DFT results

YbPt5 (space group Cm), +2% biaxial strain in the (001) plane | PBEsol (remark: doubtful) | E_strained − E_unstrained: 13.39 meV/atom
InTi3N (space group #221), +2% (001) biaxial strain | PBEsol | E_strained − E_unstrained: 3.903 meV/atom | mean in-plane stress (negative in compression): 3.224 GPa